First-principles data

Formula; Symmetry; Case; Method; Remark; Result
ordered Cd0.25Zn0.75S0.5Se0.5; Cm, No. 8; -; SOGGA; -; mean electron mass 0.11 m_e
AlZrHf2; P4/mmm, No. 123; -; vdW-DF-cx; -; density of states within about 0.4 eV of the Fermi level 0.805 states/eV per atom
Ag3Pd4Te; I4/mmm, No. 139; neutral Ag vacancy (14-fold site), 32-atom cell; r²SCAN+SOC; -; density of states within about 0.4 eV of the Fermi level 0.429 states/eV per atom
AlPt2Ti; -; (110) slab, about 8 Å thick, with Sn for the outermost Al; HSE06; -; density of states within about 0.2 eV of the Fermi level 0.430 states/eV per atom
Zr2O; P-31m, No. 162; neutral O vacancy (site 2 of 2), 27-atom cell, Zr-rich; r²SCAN+SOC; -; defect formation energy -0.2 eV
EuCaPBr; P2/m, No. 10; -; PBEsol+SOC; -; net moment 1.7 μB/atom
RuTaTi4; C2/m, No. 12; -; r²SCAN; -; density of states within about 0.2 eV of the Fermi level 1.068 states/eV per atom
ordered PtS0.75Te1.25; P3m1, No. 156; Se atom occupying a Te lattice site (site 2 of 5), 1 in 20; HSE06+D3(BJ); -; substitution energy 0.0 eV
SnTe2; P-3m1, No. 164; -; LDA; -; "density of states within about 0.2 eV of the Fermi level 0.552 states/eV per atom; mean Fermi velocity 9.277 10⁵ m/s"
(101) Ru5TaSi4 surface; P4/mmm, No. 123; 5.7 Å film; HSE06; -; work function 4.6 eV
Ti2CrCN2; Immm; (001) surface, 13.3 Å film; PBEsol; -; net moment 0.3 μB/atom
(010) ordered In1.5Al0.5NAs surface; Cm, No. 8; 7.3 Å film; PBEsol; -; ionization energy 4.8 eV
PtV2Te6; C2/m; sheet, 1 layer; rVV10; -; net moment 0.3 μB/atom
ordered Hf0.5Ti0.5NiSi4; P1, No. 1; neutral Ni vacancy (5-fold site), 36-atom cell, from the pure elements; PBEsol; -; defect formation energy 1.3 eV
RuPt14Pd; P4/mmm; -; r²SCAN; -; "lattice constant a 5.546 Å; lattice constant c 7.874 Å"
Al3PdCaSr2Ge2; Amm2, No. 38; -; r²SCAN; -; "density of states within about 0.4 eV of the Fermi level 0.391 states/eV per atom; shear modulus (Hill average) 40.02 GPa; Young's modulus (Hill average) 98.50 GPa; energy of mixing from Ca3PdAl3Ge2 and Sr3PdAl3Ge2 in the P-62m structure 4.674 meV/atom; Poisson's ratio (Hill average) 0.231; longitudinal speed of sound in a polycrystal 5.010 km/s"
Na2TiF6; P-31m; neutral Na vacancy, 27-atom cell; LDA+U; -; "calculated widest gap near the Fermi level 5.107 eV; calculated gap between filled and empty levels 0.000 eV"
(10-10) Al3RhCa2 surface; P6_3/mmc, No. 194; 9.6 Å film; HSE06; -; density of states within about 0.2 eV of the Fermi level 0.414 states/eV per atom
ZrPd2In; -; (110) film, about 7 Å thick; HSE06; -; calculated band gap 0.0 eV
Mo3Ru2Ni; P-6m2; (11-20) surface, 5.4 Å film; r²SCAN; -; density of states within about 0.2 eV of the Fermi level 1.079 states/eV per atom
Ag3Au5Al6; Amm2; -; r²SCAN; -; energy of formation -0.3 eV/atom
Hf2V3Rh; R-3m; Y substituting for Hf, 1 in 8; r²SCAN; -; substitution energy 1.3 eV
MgCdSSe; Pmc21; -; r²SCAN+D4; -; volume 25 Å³/atom
ordered Ge0.5Sn0.5Se0.75Te0.25; Amm2, No. 38; -; r²SCAN+rVV10; -; energy of formation -0.2 eV/atom
AgCu2Zn3; P4/mmm; neutral Cu vacancy, 24-atom cell, from the pure elements; SevenNet-0 (machine-learned potential); -; defect formation energy 0.4 eV
Zn4Mg3Se7; R3m, No. 160; -; PBEsol; -; bulk modulus 56 GPa
(110) Pt5Ge surface; C2/m, No. 12; 8.9 Å film; HSE06; -; density of states within about 0.2 eV of the Fermi level 0.551 states/eV per atom
(100) Ni3GeSe4 surface; I-42m, No. 121; 13.4 Å film; HISS; -; work function 5.2 eV
(100) PbSr4Se5 surface; I4/m, No. 87; 9.8 Å film; SevenNet-l3i5 (machine-learned potential); -; surface energy 0.4 J/m2
MgCdTe2; C2/m; (010) surface, 8.4 Å film; PBEsol; -; surface energy 0.4 J/m2
Au2ZnAt4; P-42m; In substituting for Zn, 1 in 4; TM; doubtful: it includes the strain energy of another functional's geometry; substitution energy 0.6 eV
NiCoPd8Fe6; Cmmm, No. 65; -; PBEsol+DMFT; -; "largest lasting moment of a d shell in the paramagnet 2.860 μB; largest instantaneous moment of a d shell 2.993 μB"